DFT results

AlAuMn2 (No. 47) was studied in r2SCAN, where its density of states N(E) averaged over approximately E_F ± 0.2 eV equals 0.603 states/eV per atom, its mean Fermi velocity ⟨v_F⟩ equals 3.853 10⁵ m/s, its spin polarization around the Fermi energy equals -45.80 % and its largest atomic spin magnetic moment equals 3.557 Bohr magnetons.

Within r2SCAN, HfZr3C3N (R3m) (+0.8% biaxial strain in the (0001) plane) is found to have a density of states N(E) averaged over approximately E_F ± 0.2 eV of 0.153 states/eV per atom, a ΔE vs. the undeformed cell of 2.602 meV/atom and an avg. in-plane stress (+ = tension) of 4.239 GPa.

hcp osmium was studied in r2SCAN, where its density of states N(E) averaged over approximately E_F ± 0.2 eV equals 0.561 states/eV per atom, its mean Fermi velocity ⟨v_F⟩ equals 8.154 10⁵ m/s, its ħω_p (directional average) equals 8.615 eV, its ab-plane unscreened plasma frequency equals 8.097 eV, its Drude plasma energy ħω_p along the c axis equals 9.566 eV and its orientationally averaged ρλ figure of merit equals 5.566 10⁻¹⁶ Ω m².

Cu2Ag2PF (No. 99) (P = 10 GPa) was studied in LDA, where its density of states N(E) averaged over approximately E_F ± 0.2 eV equals 0.244 states/eV per atom.

TaMoSe4 (No. 187) was studied in PBE+D3(BJ), where its density of states N(E) averaged over approximately E_F ± 0.2 eV equals 0.441 states/eV per atom.

Within PBEsol, Ti3Co3Ge2Si (P-6) (-0.75% biaxial strain in the (10-10) plane) is found to have a density of states N(E) averaged over approximately E_F ± 0.2 eV of 0.782 states/eV per atom, a ΔE vs. the undeformed cell of 1.918 meV/atom and an avg. in-plane stress (+ = tension) of -2.548 GPa.

ZrHf4N5 (No. 166) ((010) plane strained biaxially by +2%) was studied in r2SCAN, where its density of states N(E) averaged over approximately E_F ± 0.2 eV equals 0.299 states/eV per atom.

Within PBE, ReMgSr2Se6 (No. 225) is found to have a density of states N(E) averaged over approximately E_F ± 0.2 eV of 0.786 states/eV per atom.

Within PBEsol, NiCoRu (No. 107) is found to have a density of states N(E) averaged over approximately E_F ± 0.2 eV of 1.437 states/eV per atom, a mean Fermi velocity ⟨v_F⟩ of 2.953 10⁵ m/s, a spin polarization around the Fermi energy of -4.01 % and a largest atomic spin magnetic moment of 0.861 Bohr magnetons.

Within PBE, HfZrMo2N4 (Pmm2) (+2% biaxial strain in the (001) plane) is found to have a density of states N(E) averaged over approximately E_F ± 0.2 eV of 0.312 states/eV per atom.

Within WC, Pb3Ge2Sn (P3m1) is found to have a density of states N(E) averaged over approximately E_F ± 0.2 eV of 0.204 states/eV per atom.

A sheet of NbMoSe4 (+1.6% biaxial strain in its plane) was studied in PBE, where its density of states N(E) averaged over approximately E_F ± 0.2 eV equals 0.586 states/eV per atom, its ΔE vs. the undeformed cell equals 5.408 meV/atom and its average in-plane stress σ_2D (+ tensile, − compressive) equals 1.751 N/m.

Within r2SCAN, bismuth vanadium tetraoxide (No. 115) is found to have a density of states N(E) averaged over approximately E_F ± 0.2 eV of 0.276 states/eV per atom.

high-temperature Ir2LaSi2 (+1% axial strain in the [001] direction) was studied in PBE (remark: doubtful), where its density of states N(E) averaged over approximately E_F ± 0.2 eV equals 0.614 states/eV per atom.

Within r2SCAN, SnSi4C3Ge2 (No. 156) (P = 2.5 GPa) is found to have a density of states N(E) averaged over approximately E_F ± 0.2 eV of 0.128 states/eV per atom.

KYAg8 (C2/m) was studied in PBEsol, where its density of states N(E) averaged over approximately E_F ± 0.2 eV equals 0.336 states/eV per atom.

In4CuAu (No. 97) was studied in PBE (remark: doubtful: the k-mesh, or the interpolation on it, may be too coarse), where its density of states N(E) averaged over approximately E_F ± 0.2 eV equals 0.370 states/eV per atom.

Within TPSS, Ti2Zr2CN3 (No. 160) is found to have a density of states N(E) averaged over approximately E_F ± 0.2 eV of 0.352 states/eV per atom.

Within r2SCAN+D3(BJ), SnHgSe3 (No. 156) is found to have a density of states N(E) averaged over approximately E_F ± 0.2 eV of 0.454 states/eV per atom.

NiAs-type titanium monoarsenide (No. 194) (biaxially strained by +1.6% in the (0001) plane, cell otherwise fixed) was studied in PBE, where its density of states N(E) averaged over approximately E_F ± 0.2 eV equals 0.854 states/eV per atom, its mean Fermi velocity ⟨v_F⟩ equals 2.780 10⁵ m/s, its ΔE vs. the undeformed cell equals 6.631 meV/atom and its avg. in-plane stress (+ = tension) equals 3.515 GPa.

NiCoHfY (No. 26) was studied in PBE, where its density of states N(E) averaged over approximately E_F ± 0.2 eV equals 0.777 states/eV per atom.

Within PW91, InAgOS (No. 156) (P = 1 GPa) is found to have a density of states N(E) averaged over approximately E_F ± 0.2 eV of 0.421 states/eV per atom and a mean Fermi velocity ⟨v_F⟩ of 2.757 10⁵ m/s.

post-perovskite calcium iridate ((001) plane strained biaxially by +0.8%) was studied in PBE, where its density of states N(E) averaged over approximately E_F ± 0.2 eV equals 0.675 states/eV per atom and its largest atomic spin magnetic moment equals 0.000 Bohr magnetons.

Within r2SCAN+rVV10, orthorhombic nickel monosilicide (No. 62) (+1.5% shear deformation between [010] and [100]) is found to have a density of states N(E) averaged over approximately E_F ± 0.2 eV of 0.250 states/eV per atom.